Task: estimate the harmonic transition-state theory on r2SCAN+rVV10//rev-vdW-DF2 result for the reaction N2H4* → 2 NH2* on Ru(0001) precovered with 9.8 CO per nm² (1.02 nm² cell) (remark: the same calculation in rev-vdW-DF2 missed its lab check on clean surfaces' barriers).
Answer: log₁₀ of the forward rate constant k_f (s⁻¹) at 200 °C 4.9, log₁₀ of the forward rate constant k_f (s⁻¹) at 300 °C 6.4, log₁₀ of the forward rate constant k_f (s⁻¹) at 400 °C 7.5 and log10 of the reverse rate coefficient in s⁻¹ per surface site at 300 °C, for unit coverages of the reacting species -5.0

Task: estimate the harmonic transition-state theory on r2SCAN+rVV10//rev-vdW-DF2 result for the reaction RhCp(CO)2* → RhCp(CO)* + CO* on Rh(111) precovered with 5.7 CO per nm² (surface cell area 1.57 nm²) (remark: the same calculation in rev-vdW-DF2 missed its lab check on clean surfaces' barriers; the slab's lower magnetic state isn't used; may be too fast, as any rise to the separated fragments isn't counted).
Answer: log₁₀ of the forward rate constant k_f (s⁻¹) at 200 °C 12.6, log₁₀ of the forward rate constant k_f (s⁻¹) at 300 °C 12.6, log₁₀ of the forward rate constant k_f (s⁻¹) at 400 °C 12.6 and common logarithm of the reaction probability per surface collision from the gas phase at 300 °C, layer blocking not included 0.0

Task: estimate the harmonic transition-state theory on r2SCAN+rVV10//rev-vdW-DF2 result for (CH3)2NNH2* → N(CH3)2* + NH2* on (CH3)3CN/Mo(110) ((CH3)3CN precoverage = 2.9 nm⁻²) (surface cell area 1.75 nm²) (remark: the same calculation in rev-vdW-DF2 missed its lab check on clean surfaces' barriers; may be too fast, as any rise to the separated fragments isn't counted).
Answer: log₁₀ of the forward rate constant k_f (s⁻¹) at 200 °C 8.5, log₁₀ of the forward rate constant k_f (s⁻¹) at 300 °C 9.2 and log₁₀ of the forward rate constant k_f (s⁻¹) at 400 °C 9.7

Q: What does harmonic transition-state theory on optB88-vdW//rev-vdW-DF2 give for O2_ad → 2 O_ad on Ir(100) (remark: the same calculation in rev-vdW-DF2 missed its lab check on barriers; it probably has a faster way to split)?
A: The log₁₀ of the forward rate constant k_f (s⁻¹) at 200 °C is 12.6, the log₁₀ of the forward rate constant k_f (s⁻¹) at 300 °C is 12.7, the log₁₀ of the forward rate constant k_f (s⁻¹) at 400 °C is 12.8, the log10 of the reverse rate coefficient in s⁻¹ per surface site at 300 °C, for unit coverages of the reacting species is -7.2 and the log10 of the reactive uptake coefficient per gas-surface collision at T = 300 °C is 0.0.